Simulation summary

Within DFT (r2SCAN), a (110)-cut slab of strontium fluorotitanate (about 9 Å thick, orientation given in the ordered crystal's axes, with chlorine in place of the outermost fluorine) is found to have an electron affinity of 5.16 eV.